Within PBEsol, TaNb3Se8 (P2/m) (-0.75% uniaxial strain along [100]) is found to have a DOS within ~0.4 eV of EF of 0.646 states/eV per atom.

Within LDA, NbW2MoS8 (Pmm2, no. 25) is found to have a DOS within ~0.4 eV of EF of 0.230 states/eV per atom.

FeAl2O4 (Fd-3m) (-2% uniaxial strain along [110]) was studied in PBE (remark: doubtful: the average over energy may be far from the value at the Fermi level itself, and can even change the other way), where its DOS within ~0.4 eV of EF equals 0.393 states/eV per atom.

titanium(IV) telluride (Pa-3, no. 205) was studied in r2SCAN, where its DOS within ~0.4 eV of EF equals 0.507 states/eV per atom, its spin polarisation of the electronic states near the Fermi level equals 35.56 % and its largest local spin magnetic moment μ_spin equals 1.392 μ_B.

Within PBEsol, La2Ag3Ni3Al4 (Amm2, no. 38) is found to have a DOS within ~0.4 eV of EF of 0.662 states/eV per atom.

Within rev-vdW-DF2, SnMo3SeTe7 (P3m1) is found to have a DOS within ~0.4 eV of EF of 0.267 states/eV per atom.

Within PBE, Sn2S3Se (P-3m1, no. 164) is found to have a DOS within ~0.4 eV of EF of 0.231 states/eV per atom.

Within r2SCAN, ReWMo2S8 (P-6m2) is found to have a DOS within ~0.4 eV of EF of 0.238 states/eV per atom.

Within LDA, InSb5Al2N8 (I-4m2, no. 119) is found to have a DOS within ~0.4 eV of EF of 0.430 states/eV per atom.

Zr3Mo2AlN6 (P3m1, no. 156) (under uniaxial strain of +1.5% in the [0001] direction) was studied in PBE, where its DOS within ~0.4 eV of EF equals 0.347 states/eV per atom.

CuFe5Se6 (P-3m1) was studied in PBEsol, where its DOS within ~0.4 eV of EF equals 0.956 states/eV per atom, its spin polarisation of the electronic states near the Fermi level equals -17.14 % and its largest local spin magnetic moment μ_spin equals 2.097 μ_B.

Within rVV10, In2Al4N3Sb3 (P3m1, no. 156) is found to have a DOS within ~0.4 eV of EF of 0.283 states/eV per atom.

WMoN2 (P3m1, no. 156) ((0001) biaxial strain, ε = -1.2%) was studied in LDA, where its DOS within ~0.4 eV of EF equals 0.672 states/eV per atom.

Ta2NbP3 (Ima2, no. 46) was studied in r2SCAN+rVV10 (remark: doubtful), where its DOS within ~0.4 eV of EF equals 0.331 states/eV per atom.

TaNb2P3 (C2/m, no. 12) was studied in r2SCAN, where its DOS within ~0.4 eV of EF equals 0.570 states/eV per atom.

Ti3C2Cr (P6_3/mmc, no. 194) was studied in PBEsol, where its DOS within ~0.4 eV of EF equals 0.567 states/eV per atom, its spin polarisation of the electronic states near the Fermi level equals 4.48 % and its largest local spin magnetic moment μ_spin equals 2.165 μ_B.